First-principles data

When an O atom (bonded to 1 In, 1 Ga and 1 Zn; 3.81 Å from the defect) at interstitial H (charge +1; as a hydroxyl; nearest metals Ga at 2.5 Å, Zn at 2.6 Å, In at 3.0 Å, Zn at 3.0 Å and Zn at 3.1 Å) in amorphous mixed oxide of indium, gallium and zinc in the atomic proportions 1:3:6 is calculated with LAK on r2SCAN geometries (remark: such values missed their lab check; a learned potential made the glass), the quadrupole coupling C_Q of ¹⁷O is 4.64 MHz.